r²SCAN gives a Ga atom (neighbours O at 1.86, 1.87, 1.95, 1.95 and 1.97 Å; nearest metal In at 2.95 Å; 5.31 Å from the defect) at an O vacancy with one H 2.4 Å away (charge 0; as H on metal; the missing O was bonded to 1 In and 2 Ga; the metals nearest to the vacant site are In at 1.8 Å, In at 2.4 Å, Ga at 2.6 Å, Zn at 3.0 Å and Ga at 3.5 Å) in amorphous InGaZnO_x (In/Ga/Zn molar ratio 2/1/1) (remark: a learned potential made the glass; this form is never the stable one in HSE06) a s contribution to the local spin moment in the PAW sphere of 0.001 electrons, a p component of the local spin magnetization in the PAW sphere of 0.001 electrons and a local d spin magnetization in the PAW sphere of 0.001 electrons.
LAK on r2SCAN geometries gives an In atom (neighbours O at 2.05, 2.09, 2.13, 2.18, 2.30 and 2.36 Å; nearest metal Ga at 2.99 Å; 2.71 Å from the defect) at an O vacancy with one H 3.1 Å away (charge 0; as a hydroxyl; the missing O was bonded to 1 In and 2 Ga; the metals nearest to the vacant site are Ga at 1.5 Å, Ga at 1.5 Å, Ga at 3.0 Å, In at 3.0 Å and In at 3.4 Å) in amorphous oxide of In and Ga in the atomic ratio 1:5 (remark: a learned potential made the glass; this form is never the stable one in HSE06) a s contribution to the local spin moment in the PAW sphere of 0.001 electrons, a p component of the local spin magnetization in the PAW sphere of 0.000 electrons and a local d spin magnetization in the PAW sphere of 0.001 electrons.
HSE06 on r2SCAN geometries predicts that an H atom (neighbours Ga at 1.79 Å (which has 5 O), In at 1.97 Å (5 O); nearest O at 2.45 and 2.56 Å) at an O vacancy with one H 3.7 Å away (charge 0; as H on metal; the missing O was bonded to 2 In and 1 Ga; the metals nearest to the vacant site are In at 2.0 Å, Zn at 2.2 Å, Zn at 2.6 Å, Zn at 2.7 Å and Ga at 2.9 Å) in amorphous InGaZnO₄ cooled from the melt at 270 K/ps (remark: a learned potential made the glass; it may ionize in a larger cell) has a s contribution to the local spin moment in the PAW sphere of 0.007 electrons.
r²SCAN gives an In atom (neighbours O at 2.03, 2.04, 2.04 and 2.08 Å; H at 2.20 Å; nearest metal Zn at 3.08 Å; 2.2 Å from the defect) at interstitial H (charge 0; as H on metal; nearest metals Zn at 1.8 Å, In at 2.2 Å, In at 2.8 Å, In at 3.0 Å and Zn at 3.1 Å) in amorphous oxide of In and Zn in the atomic ratio 5:1 (remark: a learned potential made the glass; the structure isn't a minimum in HSE06; this form is never the stable one in HSE06) a s contribution to the local spin moment in the PAW sphere of -0.008 electrons, a p component of the local spin magnetization in the PAW sphere of -0.009 electrons and a local d spin magnetization in the PAW sphere of 0.006 electrons.
LAK on r2SCAN geometries predicts that a Ga atom (neighbours O at 1.83, 1.84, 1.86 and 1.87 Å; nearest metal Ga at 3.06 Å; 2.59 Å from the defect) at interstitial H (charge 0; as unbonded H; nearest metals Zn at 2.4 Å, Ga at 2.6 Å, Ga at 2.7 Å, Ga at 2.7 Å and Ga at 2.8 Å) in amorphous oxide of Ga and Zn in the atomic ratio 5:1 (remark: a learned potential made the glass; this form is never the stable one in HSE06) has a s contribution to the local spin moment in the PAW sphere of -0.003 electrons, a p component of the local spin magnetization in the PAW sphere of -0.003 electrons and a local d spin magnetization in the PAW sphere of 0.001 electrons.
HSE06 on r2SCAN geometries gives an H atom (neighbours Ga at 1.60 Å (which has 3 O); nearest O at 2.69 and 2.76 Å) at an O vacancy holding one H (charge 0; as H on metal; the missing O was bonded to 2 Ga and 1 Zn; nearest metals Ga at 1.8 Å, Ga at 2.0 Å, Zn at 2.4 Å, Ga at 3.6 Å and Ga at 3.6 Å) in amorphous Ga-Zn oxide (Ga:Zn = 2:1) (remark: a learned potential made the glass; it may ionize in a larger cell; this form is never the stable one in HSE06) a s contribution to the local spin moment in the PAW sphere of 0.004 electrons.
HSE06 on r2SCAN geometries predicts that an H atom (neighbours Ga at 1.63 Å (which has 4 O), In at 2.03 Å (4 O); nearest O at 2.55 and 2.55 Å) at an O vacancy holding one H (charge 0; as H on metal; the missing O was bonded to 1 In and 2 Ga; nearest metals Ga at 1.8 Å, In at 2.2 Å, Ga at 2.3 Å, Ga at 3.3 Å and Ga at 3.7 Å) in amorphous oxide of In and Ga in the atomic ratio 1:2 (remark: a learned potential made the glass; this form is never the stable one in HSE06) has a s contribution to the local spin moment in the PAW sphere of 0.004 electrons.
HSE06 on r2SCAN geometries gives an O atom (neighbours Zn at 1.95 Å (which has 4 O), Zn at 2.07 Å (3 O), In at 2.24 Å (5 O), In at 2.30 Å (6 O); 2.66 Å from the defect) at an O vacancy with one H 2.7 Å away (charge 0; as H on metal; the missing O was bonded to 1 In and 3 Zn; the metals nearest to the vacant site are Zn at 1.9 Å, Zn at 2.0 Å, In at 2.2 Å, Zn at 2.2 Å and Zn at 3.1 Å) in amorphous InGaZnO_x (In/Ga/Zn molar ratio 5/1/6) (remark: a learned potential made the glass; it may ionize in a larger cell; this form is never the stable one in HSE06) a s contribution to the local spin moment in the PAW sphere of 0.005 electrons and a p component of the local spin magnetization in the PAW sphere of 0.025 electrons.
HSE06 on r2SCAN geometries gives an In atom (neighbours O at 2.06, 2.09, 2.16, 2.16 and 2.19 Å; nearest metal Zn at 2.99 Å; 4.42 Å from the defect) at an O vacancy with one H 3.0 Å away (charge 0; as H on metal; the missing O was bonded to 2 In and 2 Zn; the metals nearest to the vacant site are In at 1.8 Å, Zn at 2.1 Å, Zn at 2.1 Å, Zn at 2.5 Å and Zn at 3.4 Å) in amorphous InGaZnO_x (In/Ga/Zn molar ratio 2/1/3) (remark: a learned potential made the glass; the structure isn't a minimum in HSE06; this form is never the stable one in HSE06) a s contribution to the local spin moment in the PAW sphere of 0.003 electrons, a p component of the local spin magnetization in the PAW sphere of 0.002 electrons and a local d spin magnetization in the PAW sphere of 0.001 electrons.
LAK on r2SCAN geometries predicts that an In atom (neighbours O at 2.15, 2.16, 2.18, 2.26, 2.28 and 2.31 Å; nearest metal In at 3.14 Å; 2.4 Å from the defect) at an O vacancy with one H 4.2 Å away (charge 0; as H on metal; the missing O was bonded to 1 In and 2 Ga; the metals nearest to the vacant site are In at 1.9 Å, Zn at 2.0 Å, In at 2.4 Å, In at 2.5 Å and Ga at 3.4 Å) in amorphous InGaZnO_x (In/Ga/Zn molar ratio 4/1/1) (remark: a learned potential made the glass; the structure isn't a minimum in HSE06; this form is never the stable one in HSE06) has a s contribution to the local spin moment in the PAW sphere of -0.002 electrons, a p component of the local spin magnetization in the PAW sphere of -0.002 electrons and a local d spin magnetization in the PAW sphere of 0.001 electrons.
r²SCAN predicts that an O atom (neighbours Ga at 1.82 Å (which has 3 O), Zn at 1.93 Å (5 O), Zn at 1.94 Å (4 O); 2.26 Å from the defect) at an O vacancy holding one H (charge 0; as H on metal; the missing O was bonded to 2 Ga and 2 Zn; nearest metals Ga at 1.8 Å, Zn at 1.8 Å, Zn at 2.5 Å, Ga at 2.6 Å and Zn at 3.3 Å) in amorphous InGaZnO_x (In/Ga/Zn molar ratio 1/1/4) (remark: a learned potential made the glass; it may ionize in a larger cell; this form is never the stable one in HSE06) has a s contribution to the local spin moment in the PAW sphere of 0.004 electrons and a p component of the local spin magnetization in the PAW sphere of 0.082 electrons.